According to ωB97M-V//PBE0-D3(BJ), the gas-phase reaction Se(OMe)2 → SeH(OMe) + HCHO (remark: not checked against measurements) has a reaction enthalpy ΔHr at T = 298 K of 40.8 kJ/mol, a reaction free energy at 298 K and 1 bar of -8 kJ/mol, a reaction free energy at 500 K and 1 bar of -42 kJ/mol and a reaction free energy at 700 K and 1 bar of -76 kJ/mol.

At the ωB97M-V without VV10//ωB97X-D3(BJ) level, gaseous AlF (name: aluminium monofluoride) (remark: not checked against measurements) shows a mean static electronic polarisability of 5.71 Å³.

According to r2SCAN+rVV10//rev-vdW-DF2, Ir(CH₂CHCH₂)* -> Ir(CH₂CHCH)* + H* on IrSi(011) with Si termination, in the b < a < c setting (remark: the same calculation in rev-vdW-DF2 missed its lab check; the barrier may be too low, as DFT didn't follow the whole path) has an ETS − EIS, with the adsorbed reactant as initial state of 1.49 eV.

According to ωB97M-V/SMD//B3LYP-D4 with no outer waters, [Si(C₂H₂O₃)(OH)₃]− in water (trigonal bipyramidal, singlet, ligand bound by 1 alcohol O and 1 carboxyl O; ligand, in any protonation state: glycolate) has a highest occupied molecular orbital (HOMO) energy of -9.943 eV, a LUMO energy level (E_LUMO, potentially a diffuse state) of 0.818 eV, a ΔG_solv (implicit solvent) of -265.8 kJ/mol and an electric dipole moment μ (centre-of-mass origin) of 2.82 D.

At the HSE06-D3//r2SCAN+rVV10 level, AlMe2(OiPr) adsorbed on amorphous Al2O3 with 7.2 OH per nm² (molecular adsorbate, areal density 0.90 nm⁻²) (remark: not checked against measurements; one small patch, and a learned potential made the glass; counts from the monomer, though the vapour can be largely dimers; the surface is metastable, as it has a lower form; a bond of the surface opens) shows a ΔE_ads (negative means binding) of -2.55 eV.

According to RPBE//rev-vdW-DF2, the TiSi(210) surface reaction CH₃NH* → CH₂NH* + H* (Si-terminated slab, cell edges b < c < a) has an ETS − EIS, with the adsorbed reactant as initial state of 1.18 eV.

At the LDA level, perovskite SrTiO3 ((001) film at +1% biaxial strain, space group Ima2, pseudocubic axes a ≤ b, single domain at 0 K and fixed strain) (remark: the same calculation in r2SCAN+rVV10 missed its lab check; the cell is polar, so this may be a frozen ferroelectric's response; its symmetry isn't settled; omits the quantum motion that keeps real SrTiO3 non-polar) shows a smallest principal value of the zero-frequency dielectric tensor of 115, an intermediate principal static relative permittivity of 172 and a maximum principal static relative permittivity of 494.

At the r2SCAN+rVV10//rev-vdW-DF2 level, star-C4 adsorbed on Si-terminated C54-TiSi2(111) (star-C4: three bare carbon atoms around a fourth) (remark: the same calculation in rev-vdW-DF2 missed its lab check) shows a formation energy relative to CH₄(g) and H₂(g) of 7.37 eV.

According to r2SCAN+rVV10//rev-vdW-DF2, the reaction MoO(N(CH3)2)* → Mo(N(CH3)2)* + O* on Mo(111) (remark: this method puts whole depositions too far uphill) has an energy change of the surface reaction, each species adsorbed on its own of 0.31 eV.

At the PBE0-D3(BJ)//ωB97X-D3(BJ) level, dissociative electron attachment to gas-phase Pd(O₂CH) giving O₂CH⁻ and Pd (remark: not checked against measurements) shows a minimum energy thermochemically required for the reaction at 0 K of -0.43 eV.

According to HSE06 ΔSCF on r2SCAN+rVV10 geometries, a C atom (bonded to 3 H and N; one of 4 alike) of intact adsorbed SiMe2(NMe2)2 on amorphous InGaZnO₄ with a surface OH density of 6.9 nm⁻² (coverage = 0.86/nm2) (remark: its lab check passed, but had no case like this; one small patch, and a learned potential made the glass; the surface is metastable, as it has a lower form; a bond of the surface opens) has a C 1s core ionization energy (relative to the vacuum level of the surface with no adsorbate, calibrated using one experimental peak) of 290.61 eV.

At the DLPNO-CCSD(T)/CBS//B3LYP-D4 plus ωB97M-V/SMD solvation level, B–F bond cleavage in [BF₃-F]⁻ by OH⁻ in aqueous solution (adduct-free direct pathway, 1 M etchant, 3 added explicit waters) (remark: this method missed its lab check; continuum solvation is poor at so high a charge) shows a Gibbs free energy barrier at 25 °C (largest rise from the reactants or any preceding minimum) of 198.1 kJ/mol and a log10 of the Eyring rate constant per bond (s⁻¹) at 25 °C and 1 M etchant of -21.9.

According to ωB97M-V/SMD//B3LYP-D4, Ge(OH)₂F–OGe(OH)₃ + H₃O⁺(aq) (Ge–O acid hydrolysis, GeO₂ cluster model) (3 additional explicit water molecules, 1 M etchant, associative mechanism) (remark: this method missed its lab check; probably too high, as the hydronium must stay beside the bond) has an electronic complexation energy (reactant complex minus separated reactants) of -58.9 kJ/mol, a TS1 electronic energy relative to the free reactants (Ge-O bond forms) of -42.0 kJ/mol, a ΔEel (separated reactants → INT1 adduct) of -62.3 kJ/mol, a relative electronic energy of TS2 (H transfer, separated reactants as zero) of -36.7 kJ/mol, an Eel(INT2, adduct) − Eel(separated reactants) of -40.0 kJ/mol and an electronic energy of TS3 (H transfer) relative to the separated reactants of -40.5 kJ/mol.

According to r2SCAN+rVV10, the band of the less bonded N-H stretch of hydrogen-bonded NH2 bonded to Si (one mode per cell) at the reacting site after the step N-H* + Hf(NMe2)4 → N-Hf(NMe2)3* + HNMe2 on NH₂/NH-terminated β-Si₃N₄(0001) (6.0 NH₂ nm⁻², 6.0 NH nm⁻²) (1.5 nm² per periodic cell) (remark: not checked against measurements; the product may have lower forms) has an absolute IR intensity A per cell (E-field perpendicular to the surface) of 17 km/mol.

According to ωB97M-V//PBE0-D3(BJ), the gas-phase reaction Ti(NMe2)4 + H2O → Ti(NMe2)3(OH) + HNMe2 (remark: not checked against measurements; the barrier from the reactants' complex may be much higher) has a Δ‡H (one step, 298 K, from separated reactants) of 4.4 kJ/mol, a Gibbs free energy of activation at 298 K and 1 bar (one step, relative to separated reactants) of 53 kJ/mol, a Gibbs free energy of activation at 500 K and 1 bar (one step, relative to separated reactants) of 85 kJ/mol and a Gibbs free energy of activation at 700 K and 1 bar (one step, relative to separated reactants) of 117 kJ/mol.

According to scalar-relativistic LDA, a two-atom system of uncharged Na and Ba in free space (lowest-energy electronic solution found, vs. two non-interacting atoms) (remark: not checked against measurements) has an interaction energy ΔE_int at 1.1 Å of 73.04 eV, an interaction energy ΔE_int at 1.2 Å of 51.98 eV, an interaction energy ΔE_int at 1.3 Å of 37.69 eV, an interaction energy ΔE_int at 1.4 Å of 27.51 eV, an interaction energy ΔE_int at 1.5 Å of 20.11 eV and an interaction energy ΔE_int at 1.6 Å of 14.55 eV.

According to r2SCAN+rVV10, an m-HfO₂ (111) slab in vacuum (P21/c, 2 cation layers) (after adsorption of 4 H₂O per 49 Å² on each of the two surfaces) (remark: the same calculation in HSE06 missed its lab check; sensitive to the arrangement of H; the k-mesh can miss a band edge) has an ionisation potential from the bulk valence band maximum averaged over the two faces of 6.39 eV.

At the harmonic transition-state theory on RPBE//rev-vdW-DF2 level, the decomposition of surface-bound CH₂C(O)O to surface-bound CHC(O)O and hydrogen adatom on Ru(101̄5) shows a log10 k_fwd (s⁻¹) at 200 °C of 4.0, a log10 k_fwd (s⁻¹) at 300 °C of 5.6, a log10 k_fwd (s⁻¹) at 400 °C of 6.7 and a 300 °C reverse rate constant per site at unit coverages, log10(k/s⁻¹) of 7.1.

According to ωB97M-V/SMD//B3LYP-D4, the third intermediate in the aqueous cleavage of the Si-N bond of Si(OH)2F-NHSiH3 (a cluster model of silicon nitride) by water (helped by H3PO4) (3 further explicit waters, etchant at 1 mol/L, associative path; at this point: adduct) has a Wiberg bond index of the Si–N bond to the leaving group of 0.43, a partial charge on the central Si from IAO population analysis of 1.91 e and an intrinsic atomic orbital (IAO) charge of the departing nitrogen of -0.94 e.

At the ωB97M(2)//PBE0-D3(BJ) level, the gas-phase reaction Rh(tfac)3 + H2 → RhH(tfac)2 + Htfac (tfac: trifluoroacetylacetonato) (remark: not checked against measurements) shows a reaction enthalpy ΔHr at T = 298 K of 83.3 kJ/mol.

At the ωB97X-D3(BJ) level, a ligand-transfer intermediate in the gas-phase reaction TiF₄ + BH₃ → TiHF₃ + BH₂F (spin singlet, original and newly formed bonds coexisting) shows a length of the Ti–F bond that is cleaved in the reaction of 2.06 angstrom, a MBO(Ti–F) for the bond broken during the reaction of 0.32, a length of the B–H bond that is cleaved in the reaction of 1.26 angstrom, a MBO(B–H) for the bond broken during the reaction of 0.75, a Ti–H separation for the bond created by the reaction of 2.04 angstrom and a Ti-H Mayer bond order (bond formed by the reaction) of 0.23.

At the ωB97X-D3(BJ) level, gaseous Nb(NtBu)H3⁻ (doublet, anion of: (tert-butylimido)trihydridoniobium) shows an internuclear separation R(Nb–N) of 1.773 angstrom, a distance from the Nb centre to the nearest ligand H atom of 1.826 angstrom, a maximum Nb–H distance (central atom to ligand) of 1.907 angstrom, a minimum bond angle θ(H–Nb–H) of 92 degrees, a widest angle at niobium between two Nb–H bonds of 118 degrees and a minimum bond angle θ(H–Nb–N) of 104 degrees.

At the PBEsol level, the band of the Hf-N stretch of N bonded to two C and Hf (mixed with the rock of CH3 bonded to N; 2 modes per cell) at the reacting site after the step Si-H* + HfCp(NMe2)3 → Si-Hf(C5H5)(NMe2)2* + HNMe2 on hydrogen-terminated silicon (100)-(2×1) with one hydrogen atom at each end of every dimer (1.2 nm² per periodic cell) (remark: the product may have lower forms) shows an ω_harm (intensity-weighted mean) of 520 cm^-1.

At the a mean-field microkinetic model on r2SCAN+rVV10//rev-vdW-DF2 (worse than guessing on published processes) level, thermal MoSi₂ ALD on MoSi₂(112) (tetragonal, Si-terminated) with the precursor Mo((CH₃)₃CN)2(N(CH₃)₂)2 followed by the co-reactant Si₂H₆ (doses: 10 Pa for 2 s then 100 Pa for 10 s, with 5 s purges) (remark: this model missed its lab check; growth from the precursor alone may be false; the model has no sink for the precursor's carbon, so any that stays limits growth; saturation is unsure, as dense layers rebuild the surface; no growth of MoSi2, with solid Si3N4 favoured; that may be false, as this functional puts deposition too far uphill) shows a net Mo gain per ALD cycle at a substrate temperature of 100 °C of 0.00 atoms/nm², a net Si gain per ALD cycle at a substrate temperature of 100 °C of 0.00 atoms/nm², a net Mo gain per ALD cycle at a substrate temperature of 400 °C of 0.00 atoms/nm² and a net Si gain per ALD cycle at a substrate temperature of 400 °C of 0.00 atoms/nm².